DFT results

With RPBE at r²SCAN's lattice, we obtain for interstitial silicon paired with a substitutional bismuth dopant (Si(i)–Bi(Si)) in Si (charge state 0, Cs symmetry) (remark: further local modes may be missing) a bond length Si-Si (the shortest at the defect, 64-site cell, one k-point) of 2.279 Å.

With rev-vdW-DF2, we obtain for HF adsorbed on Si-terminated PtSi(011) (axes b < a < c) (remark: this method missed its lab check on binding energies) a harmonic free energy of adsorption at 10 Pa (200 °C) of 0.70 eV, a harmonic free energy of adsorption at 10 Pa (300 °C) of 0.88 eV and a harmonic free energy of adsorption at 10 Pa (400 °C) of 1.06 eV.

Calculations on the band of the Si-O stretch of OH bonded to Si (mixed with the motion of the slab's own bonds; the higher in wavenumber of 2 such; one mode per cell) at the reacting site before the step O-H* + SiHCl3 → O-SiHCl2* + HCl on amorphous SiO2 surface model (OH coverage = 4.1 nm⁻²) (A_cell = 1.5 nm²) with r²SCAN+rVV10 (remark: one small patch, and a learned potential made the glass) yield a mean length of the stretching bonds of 1.620 Å, a Cartesian force constant between the bond's two atoms (along the bond) of 28.6 eV/Å² and a share of the named motion in the band of 66 %.

With CCSD(T)//PBE0-D3(BJ), we obtain for the gas-phase reaction TiCl3(NEt2) → TiHCl3 + EtN=CHMe (remark: not checked against measurements; the saddle lies below the separated products) an activation enthalpy at 298 K (one step) of 198.5 kJ/mol.

Calculations on Y-doped rutile TiO2 with 2 Y replacing Ti and 2 interstitial Li per 8 formula units (lowest arrangement found, stress-free, space group Ima2) with r²SCAN+rVV10 (remark: not checked against measurements) yield a share of O in the valence band edge of 0.98, a share of Ti in the conduction band edge of 0.93 and a share of O in the conduction band edge of 0.05.

Calculations on interstitial O in amorphous In-Ga-Zn oxide (In:Ga:Zn = 1:4:1) (mean over sites, Fermi level at the conduction band minimum, against ½O2) with HISS (remark: a learned potential made the glass; not checked against measurements, and a related check on crystals missed) yield a formation energy (charge 0) of 0.85 eV and a formation energy (charge -2) of -2.64 eV.

Calculations on V_O–Cl complex near the a-HfO2/a-In2O3 interface (a-In2O3 side of interface 1, d = 0.6 Å) with DFT-HSE06 (remark: one site in one model; a lower structure may be missing; not checked against measurements) yield a passivation reaction energy (negative if exothermic) exchanging atoms with Cl2 molecules (Fermi level at mid-gap of amorphous In2O3) of -0.12 eV and a passivation reaction energy (negative if exothermic) from HCl, releasing 1/2 H2 (Fermi level at mid-gap of amorphous In2O3) of 0.86 eV.

Calculations on monoclinic (P21/c) ZrO2 with Ag on 6.25% of the cation sites and compensating vacancies on 4.69% of the O sites (stress-free, one quasi-random Zr30Ag2O61 cell) with DFT-HSE06 (remark: not checked against measurements) yield a calculated band gap (counting any defect levels) of 3.86 eV.

Calculations on the isolated neutral F–Te diatomic system (lowest electronic state identified) with scalar-relativistic r²SCAN yield a highest occupied orbital energy (1.8 Å apart) of -5.42 eV.

Calculations on an O atom (neighbours Ga at 1.87 Å (which has 4 O), Zn at 1.93 Å (4 O), Zn at 2.00 Å (5 O), Zn at 2.01 Å (4 O)) in amorphous Ga-Zn mixed oxide with a molar Ga-to-Zn ratio of 1:2 (sample 2, generated by quenching, no defect introduced) with LAK ΔSCF on r²SCAN geometries (remark: not checked against measurements; a learned potential made the glass) yield a core-level O 1s binding-energy shift (relative to its element's mean in the defect-free film) of -0.04 eV.

Calculations on a Cl atom (bonded to Mo, and to 2 Mo of the surface; one of 2 alike) of intact adsorbed MoCl5 on p(2×1)-O/Mo(110) (0.5 ML, threefold hollow) (surface coverage 0.89 nm⁻²) with RPBE ΔSCF on r²SCAN+rVV10 geometries (remark: its lab check passed, but had no case like this; partly dissociated, with a bond stretched by over 18%; at best metastable, as a reacted form is lower) yield a core-level Cl 2p3/2 binding energy (from the Fermi level, calibrated to one measured line) of 199.03 eV.

With HSE06 (partly with r²SCAN force constants) + T-matrix and Boltzmann transport, we obtain for a carbon-on-phosphorus substitution (C(P)) in GaP (1E20 defects/cc, defect charge -1, free-carrier scattering off) (remark: the same calculation in r2SCAN missed its lab check on dopants that give free carriers; the defect's scattering is probably a little low) a reduction of the lattice thermal conductivity at 300 K of 26 % and an added thermal resistivity at 300 K of 3.0 m K/kW.

With scalar-relativistic CCSD(T), we obtain for the isolated neutral Ti–Xe diatomic system (lowest electronic state found, head-on collision, vs. center-of-mass energy) (remark: not checked against measurements) a distance of closest approach (at 1 eV) of 2.563 Å, a distance of closest approach (at 30 eV) of 1.505 Å, a distance of closest approach (at 100 eV) of 1.164 Å, a distance of closest approach (at 300 eV) of 0.881 Å, a distance of closest approach (at 1000 eV) of 0.616 Å and a distance of closest approach (at 3000 eV) of 0.4308 Å.

Calculations on Al on Ga's site at the threading edge (a-type) dislocation in GaN (P63mc) (Burgers vector 1/3⟨11-20⟩, line along [0001], glide plane (1-100), core structure: 5/7 ring, one defect per 10.4 Å of line) with DFT-r2SCAN yield a distance from Al to its nearest atom (in the bulk, charge 0) of 1.89 Å, a Löwdin charge of Al (in the bulk, charge 0) of 1.11 e and a relaxation volume (in the bulk, charge 0) of -2.0 Å³.

Calculations on the wet-etch step in which HF in water breaks the Si-H bond of SiH3-H (3 added explicit waters, c(etchant) = 1 mol/L, along the associative path) with LC-ωPBE-D3(BJ)/SMD//B3LYP-D4 (remark: this method missed its lab check; the change with temperature is unreliable) yield a log10 of the Eyring rate per bond in s⁻¹ (80 °C, 1 mol/L of etchant) of -0.6.

With r²SCAN with semicore states, we obtain for an O atom (bonded to 2 In and 1 Zn at 1.99 to 2.04 Å) in a-InGaZnO (In:Ga:Zn = 4:2:3) (sample 2, generated by quenching, no defect introduced) (remark: such values missed their lab check; a learned potential made the glass) a quadrupole coupling C_Q of ¹⁷O of 5.96 MHz.

Calculations on the gas-phase dissociative ionization e⁻ + Hf(NEtMe) → Hf + NEtMe⁺ (rearranged) + 2 e⁻ with r²SCAN-D4//ωB97X-D3(BJ) (remark: not checked against measurements; an atom's spin-orbit lowering may be too small) yield a thermochemical threshold energy at 0 K of 9.18 eV.

With r²SCAN+rVV10 on rescaled rev-vdW-DF2 geometries, we obtain for Si-terminated tetragonal WSi2(112) with one W atom 3.1 Å below the surface replaced by I (remark: the same calculation in rev-vdW-DF2 missed its lab check on pure metals; metastable, as a structure with a displaced host atom lies over 1 eV lower; reference state: metastable, as a structure with a displaced host atom lies lower) a segregation energy (from the like site 5.1 Å deep, negative if this site is favored) of -1.36 eV.

With r²SCAN+rVV10, we obtain for antipolar orthorhombic (Pbca) ZrO2 with Lu on 12.5% of the cation sites and compensating vacancies on 3.12% of the O sites (stress-free, one quasi-random Zr28Lu4O62 cell) a volume per cation site of 34.15 Å³.

With CCSD(T)//ωB97X-D3(BJ), we obtain for the gas-phase dissociation Se(OH)(OMe) → Se(OH) + OCH3 (remark: not checked against measurements) a bond dissociation energy at 0 K of 2.50 eV.

Calculations on the unimolecular decomposition TaHF3⁻ → F + TaHF2⁻ in vacuum with ωB97M-V//ωB97X-D3(BJ) (remark: not checked against measurements) yield a dissociation energy at 0 K of 6.42 eV.

Calculations on silicon-alloyed HfO2 in the tetragonal P42/nmc structure with the solute occupying 12.5% of cation positions and filling one by one the adjacent cation layers stacked along the a axis of the polar cell (Hf28Si4O64 cell at its equilibrium lattice parameters) with DFT-HSE06 (remark: not checked against measurements; the tetragonal cell is distorted, and is tetragonal only on average) yield a mean optical permittivity of 4.25.

Calculations on the TS of the protolysis TiCl4(g) + CH3CH(CH3)OH(g) → Ti(CH3CH(CH3)O)Cl3(g) + HCl(g) (on the S = 0 spin surface) with ωB97X-D3(BJ) yield a H-Cl distance (forming bond) of 1.48 Å and a H-Cl Mayer bond order (forming bond) of 0.60.

With PBEsol ΔSCF on HSE06 geometries, we obtain for a Si atom (bonded to 4 O at 1.60 to 1.62 Å; 1.7 Å into the amorphous SiO2 from the Si/SiO2 interface at the channel's upper face) in a stack of Al-incorporated HfO2/SiO2 on Si(001) (remark: atoms' shifts narrowly missed their lab check; one small model of the interface; the frozen core made Si's shifts 12% too large in test molecules; includes this model's interface dipole) a core-level Si 2p binding-energy shift (relative to the mean line inside the Si) of 3.30 eV, an initial-state part of the Si 2p shift (relative to the mean line inside the Si) of 1.37 eV and a final-state (screening) part of the Si 2p shift (relative to the mean line inside the Si) of 1.93 eV.